Simulation summary

According to HSE, tetragonal BeCaS6Si2 (space group P4/nbm, tetragonal) has a calculated band-gap energy of 3.7 eV.

According to GGA-PBEsol, monoclinic In5LiRh6 (space group C2/m, monoclinic) has a calculated band-gap energy of 0.0 eV.

At the HSE level, monoclinic GdHg10LiS8Se4 (space group Pc, monoclinic) shows a calculated band-gap energy of 0.8 eV.

According to r²SCAN, tetragonal Al44GaSi14Th (space group P4/m, tetragonal) has a calculated band-gap energy of 0.0 eV.

At the HSE level, orthorhombic strontium monosilicide (space group P212121, orthorhombic) shows a calculated band-gap energy of 0.7 eV.

According to DD-RSH-CAM with spin-orbit coupling, PbB4O7 (space group Pmn21) has a calculated band-gap energy of 6.4 eV.

According to r²SCAN+rVV10, Li2NdCuOSeS (space group Pmmn) (remark: 4f levels left out) has a calculated band-gap energy of 2.2 eV.

At the HSE level, SrCaCuH5 (space group Ama2) shows a calculated band-gap energy of 2.9 eV.

According to r²SCAN, orthorhombic potassium dioxide (space group Immm, orthorhombic) has a calculated band-gap energy of 0.1 eV.

At the HSE level, triclinic BiO4Sc (space group P-1, triclinic) shows a calculated band-gap energy of 2.1 eV.

At the r²SCAN level, calcium ferrite-type CaAl2O4 shows a calculated band-gap energy of 5.5 eV.

At the r²SCAN level, In3Zr9N10 (space group P-3m1) shows a calculated band-gap energy of 0.0 eV.